Relaxed structures from a DFT study of Cu substituting for Al at the coincidence interface of Al3Sc(111) with Ru(0001)

They can include metastable forms and reference structures, such as a clean host or a free molecule. Learned potentials proposed many of the starting structures, and made any amorphous part.

A slab (Al53CuRu52Sc18), relaxed in r2SCAN with the first 25 atoms held:
124
Lattice="8.6688 5.0049 0 -8.6688 5.0049 0 0 0 33.41" pbc="T T F"
Ru -1.451 5.388 12.631
Ru 0.715 7.212 12.631
Ru -1.948 8.176 12.631
Ru -0.724 2.643 12.686
Ru -3.372 3.462 12.69
Ru 3.98 3.913 12.686
Ru -5.941 4.21 12.686
Ru 1.166 4.573 12.726
Ru 6.014 5.797 12.69
Ru -3.962 6.317 12.726
Ru 3.343 6.512 12.69
Ru 0.112 9.886 12.726
Ru 1.995 1.92 12.762
Al 3.46 2.649 14.802
Al -2.259 2.723 14.794
Al 0.631 2.825 14.802
Al 4.817 5.203 14.794
Al -6.775 5.292 14.802
Al 3.427 7.845 14.794
Al -0.731 5.261 14.937
Al -2.418 7.616 14.937
Al 0.465 7.899 14.937
Sc -3.725 5.145 14.993
Sc 7.647 5.262 14.993
Sc 2.063 5.365 14.993
Ru -1.111 1.146 6.503
Ru 3.548 2.308 6.502
Ru 0.882 3.063 6.501
Ru -1.789 3.835 6.504
Ru 5.547 4.231 6.504
Ru -4.45 4.615 6.504
Ru 2.883 4.992 6.504
Ru -7.11 5.382 6.5
Ru 0.207 5.763 6.5
Ru -2.447 6.548 6.5
Ru 4.885 6.921 6.505
Ru 2.226 7.691 6.505
Ru -0.44 8.453 6.5
Ru 1.996 1.917 8.514
Ru -0.673 2.674 8.518
Ru -3.346 3.463 8.523
Ru 3.986 3.85 8.519
Ru -5.994 4.233 8.517
Ru 1.317 4.597 8.515
Ru -1.354 5.377 8.508
Ru 6.005 5.769 8.523
Ru -4.012 6.169 8.516
Ru 3.328 6.527 8.523
Ru 0.674 7.295 8.507
Ru -2.001 8.094 8.507
Ru 0.014 10 8.514
Ru -1.085 1.122 10.612
Ru 3.532 2.323 10.616
Ru 0.874 3.05 10.616
Ru -1.798 3.833 10.609
Ru 5.548 4.247 10.609
Ru -4.445 4.656 10.614
Ru 2.841 4.984 10.613
Ru -7.094 5.389 10.616
Ru 0.193 5.745 10.581
Ru -2.46 6.573 10.581
Ru 4.883 6.924 10.595
Ru 2.233 7.689 10.608
Ru -0.419 8.456 10.58
Al 0.549 1.095 17.284
Al -3.779 3.57 17.308
Sc -0.883 3.573 17.298
Al 1.998 3.583 17.28
Sc 4.86 3.588 17.293
Al -5.238 6.094 17.281
Al -2.32 6.083 17.32
Al 0.546 6.119 17.319
Al 3.455 6.114 17.306
Al 6.306 6.1 17.308
Al -0.916 8.582 17.32
Sc 2.002 8.619 17.298
Sc 1.988 1.927 19.65
Al -0.899 1.926 19.668
Al -5.235 4.429 19.669
Al -2.329 4.424 19.688
Al 0.546 4.428 19.668
Al 3.442 4.424 19.662
Al 6.317 4.422 19.678
Al -3.789 6.93 19.667
Sc -0.896 6.928 19.677
Al 1.989 6.947 19.682
Sc 4.878 6.932 19.658
Al 0.545 9.429 19.675
Al -2.347 2.763 22.034
Al 0.54 2.771 22.034
Al 3.429 2.762 22.027
Al -6.683 5.264 22.029
Sc -3.788 5.269 22.036
Sc 2 5.259 22.005
Al 4.875 5.266 22.031
Sc 7.767 5.261 22.037
Al -2.357 7.773 22.029
Al 3.423 7.768 22.038
Al -0.875 5.287 22.09
Al 0.537 7.732 22.09
Al 0.506 1.083 24.419
Al -3.799 3.636 24.418
Sc -0.923 3.583 24.378
Sc 4.86 3.607 24.363
Al 1.945 3.695 24.42
Al -5.207 6.103 24.421
Al -2.326 6.095 24.425
Cu 0.535 6.105 24.404
Al 3.33 6.091 24.422
Al 6.332 6.074 24.423
Al -0.888 8.592 24.426
Sc 1.991 8.631 24.378
Sc 1.969 1.952 26.689
Sc -0.922 6.947 26.75
Sc 4.849 6.942 26.689
Al 0.554 4.494 26.791
Al 1.943 6.899 26.795
Al -0.93 1.907 26.863
Al 3.408 4.449 26.873
Al -5.231 4.47 26.862
Al -2.393 4.46 26.862
Al 6.326 4.46 26.87
Al -3.812 6.92 26.873
Al 0.497 9.466 26.86

A slab (Al53CuRu52Sc18), relaxed in r2SCAN with the first 25 atoms held:
124
Lattice="8.6688 5.0049 0 -8.6688 5.0049 0 0 0 33.41" pbc="T T F"
Ru -1.451 5.388 12.631
Ru 0.715 7.212 12.631
Ru -1.948 8.176 12.631
Ru -0.724 2.643 12.686
Ru -3.372 3.462 12.69
Ru 3.98 3.913 12.686
Ru -5.941 4.21 12.686
Ru 1.166 4.573 12.726
Ru 6.014 5.797 12.69
Ru -3.962 6.317 12.726
Ru 3.343 6.512 12.69
Ru 0.112 9.886 12.726
Ru 1.995 1.92 12.762
Al 3.46 2.649 14.802
Al -2.259 2.723 14.794
Al 0.631 2.825 14.802
Al 4.817 5.203 14.794
Al -6.775 5.292 14.802
Al 3.427 7.845 14.794
Al -0.731 5.261 14.937
Al -2.418 7.616 14.937
Al 0.465 7.899 14.937
Sc -3.725 5.145 14.993
Sc 7.647 5.262 14.993
Sc 2.063 5.365 14.993
Ru -1.111 1.146 6.503
Ru 3.547 2.308 6.502
Ru 0.882 3.063 6.501
Ru -1.789 3.835 6.504
Ru 5.547 4.231 6.504
Ru -4.45 4.615 6.504
Ru 2.883 4.992 6.504
Ru -7.11 5.382 6.5
Ru 0.206 5.763 6.5
Ru -2.446 6.547 6.5
Ru 4.885 6.921 6.505
Ru 2.226 7.692 6.505
Ru -0.44 8.453 6.5
Ru 1.996 1.917 8.514
Ru -0.673 2.674 8.518
Ru -3.346 3.463 8.523
Ru 3.986 3.849 8.519
Ru -5.994 4.233 8.517
Ru 1.317 4.597 8.515
Ru -1.354 5.377 8.508
Ru 6.005 5.769 8.523
Ru -4.012 6.169 8.516
Ru 3.328 6.527 8.523
Ru 0.674 7.295 8.507
Ru -2.001 8.094 8.507
Ru 0.014 9.999 8.515
Ru -1.085 1.122 10.612
Ru 3.532 2.323 10.616
Ru 0.874 3.05 10.616
Ru -1.798 3.832 10.609
Ru 5.548 4.247 10.609
Ru -4.445 4.656 10.614
Ru 2.841 4.984 10.613
Ru -7.094 5.389 10.617
Ru 0.193 5.745 10.581
Ru -2.46 6.573 10.581
Ru 4.883 6.925 10.595
Ru 2.233 7.689 10.608
Ru -0.419 8.455 10.58
Al 0.55 1.097 17.282
Al -3.78 3.568 17.306
Sc -0.882 3.572 17.301
Al 1.998 3.585 17.282
Sc 4.859 3.589 17.294
Al -5.238 6.094 17.282
Al -2.321 6.083 17.317
Al 0.547 6.117 17.317
Al 3.453 6.114 17.307
Al 6.305 6.1 17.308
Al -0.918 8.582 17.318
Sc 2.001 8.618 17.294
Al -0.898 1.929 19.672
Sc 1.989 1.926 19.651
Al -5.237 4.426 19.668
Al -2.333 4.422 19.682
Al 0.548 4.428 19.67
Al 3.437 4.428 19.668
Al 6.315 4.422 19.679
Al -3.789 6.931 19.665
Sc -0.899 6.927 19.667
Al 1.991 6.944 19.679
Sc 4.883 6.932 19.657
Al 0.544 9.434 19.666
Al -2.342 2.762 22.041
Al 0.546 2.761 22.042
Al 3.435 2.769 22.023
Al -6.685 5.26 22.024
Sc -3.794 5.267 22.036
Al -0.899 5.261 22.043
Sc 1.992 5.269 22.04
Al 4.879 5.267 22.035
Sc 7.767 5.262 22.04
Al -2.345 7.768 22.031
Al 0.543 7.765 22.032
Al 3.434 7.767 22.03
Al 0.521 1.075 24.422
Al -3.807 3.612 24.423
Sc -0.91 3.601 24.41
Al 1.993 3.629 24.421
Sc 4.873 3.603 24.365
Al -5.228 6.094 24.41
Al -2.365 6.106 24.425
Al 0.568 6.093 24.432
Al 3.409 6.09 24.447
Al 6.34 6.081 24.431
Al -0.905 8.632 24.446
Sc 1.981 8.603 24.365
Cu -2.545 4.55 26.456
Sc 2.002 1.923 26.707
Sc -0.897 6.917 26.748
Sc 4.897 6.942 26.746
Al -0.868 1.847 26.803
Al 0.63 4.447 26.805
Al -5.187 4.456 26.831
Al -3.786 6.882 26.833
Al 3.434 4.441 26.889
Al 6.347 4.425 26.909
Al 2.009 6.919 26.907
Al 0.538 9.434 26.891
